Computed values

NbMoS2Se2 (P-6m2), Fe substituting for Mo, 1 in 4 by PBE+D3(BJ) -> density of states within about 0.4 eV of the Fermi level 0.490 states/eV per atom, spin polarisation near the Fermi level 14.25 %, net spin moment of the cell 1.127 μB, largest spin moment on one atom 1.097 μB